Computed values

## Zn$_{3}$RhSb$_{3}$ (P$\bar{3}$), no spin
r2SCAN+rVV10 results
average volume per atom: 21.9 Å³ per atom